Calculated properties

When Al(Me-amd)(CH3)* → Al(Me-amd)* + CH3* on the Al/Sc-terminated Al3Sc(111) surface (Me-amd: N,N'-dimethylacetamidinate) is calculated with optB88-vdW//rev-vdW-DF2 (remark: this method puts whole depositions too far uphill), the reaction energy (each species adsorbed separately) is 0.41 eV.
We ran rev-vdW-DF2 on r²SCAN+rVV10 geometries on the reaction Al-O + HF → Al-F + H-O of one molecule with one Al-O bond in amorphous Al2SiO5 (at one 1.8 Å bond picked as typical, with the attacked Al bonded to 4 O, and the leaving O to 3 Al at angles of 123° and 127° to the bond) (remark: the same calculation in r2SCAN+rVV10 missed its lab check on reaction energies; a learned potential made the glass; other bonds change too; the search is unsure in glasses with a metal; the molecule falls apart with no barrier; the attacked bond doesn't fully break) and found that its reaction energy (from the free gas and the empty glass, negative if favourable) is 0.16 eV.
We ran rev-vdW-DF2 on CH3N(C)CH2CH2N* → CH3NCH2CH2N* + C* on Al/Ni-terminated NiAl(110) (remark: not checked against measurements) and found that its reaction energy (each species adsorbed separately) is 0.14 eV.
We ran optB88-vdW//r²SCAN+rVV10 on the reaction [C2H5O]* + HfCl4 → Cl* + [C2H5O]HfCl3 at a full inhibitor layer of ethanol (bound by EtOH + OH* → C2H5O* + H2O; 4.1 per nm²), less one molecule per cell, on a-TiO2 with a surface OH coverage of 4.1 per nm² (supercell area of 1.46 nm²) (remark: not checked against measurements; in the adsorbed product the ligand only bridges to the surface; one patch of a glass that a learned potential made) and found that its reaction energy (from the separated reactants to the adsorbed products) is -1.81 eV.
When the reaction N-H* + TiBr4 → N-TiBr3* + HBr on a-Si3N4 with 4.3 NH2/nm² and 4.3 NH/nm² (supercell area of 1.16 nm²) is calculated with rev-vdW-DF2//r²SCAN+rVV10 (remark: not checked against measurements; its edge-sharing tetrahedra may be unusually reactive; one patch of a glass that a learned potential made; the adsorbed by-product has given its proton to another atom; the slab has a lower form), the reaction energy (from the separated reactants to the adsorbed products) is -0.97 eV and the desorption energy of the gaseous product is 0.72 eV.
We ran r²SCAN+rVV10 on the etch step *NbF2 + *F → NbF3(g) (the Nb is an adatom, and takes F from the terrace) on Nb(110) with 7.3 F per nm² on its terrace (1.23 nm² cell) (remark: not checked against measurements; the open-shell product is less sure) and found that its reaction energy (to the separated products) is 4.09 eV and its desorption energy of the gaseous product is 3.37 eV.
We ran optB88-vdW//rev-vdW-DF2 on Co(CO)(NO)* → Co(NO)* + CO* on Al/Co-terminated CoAl(110) (remark: this method puts whole depositions too far uphill) and found that its reaction energy (each species adsorbed separately) is -0.08 eV.
When the reaction RuO(Me-amd)* → RuO* + Me-amd* on Ru(10-11) (Me-amd: N,N'-dimethylacetamidinate) is calculated with r²SCAN+rVV10//rev-vdW-DF2 (remark: this method puts whole depositions too far uphill), the reaction energy (each species adsorbed separately) is -0.05 eV.